DFT results

| Formula | Symmetry | System | Method | Remark | Ideal shear strength (first maximum of the true stress) [GPa] |
|---|---|---|---|---|---|
| cadmium selenide | F-43m, No. 216 | sheared along [11-2] on (111), cell otherwise free to relax | RPBE | the same calculation in r2SCAN missed its lab check; another distortion may set in much earlier | 2.56 |